Computed values

V2O5(001) (P2_1/m)/Mg2SiO4(101) (Pnma) stack by r²SCAN+rVV10 with HSE06 band edges → Ev(V2O5) - Ev(Mg2SiO4) -1.63 eV, Ec(V2O5) - Ec(Mg2SiO4) -5.57 eV
Fm-3m RbBr(110) on F-43m GaAs(110) by r²SCAN+rVV10 with HSE06 band edges → Ev(RbBr) - Ev(GaAs) -3.41 eV, Ec(RbBr) - Ec(GaAs) 0.644 eV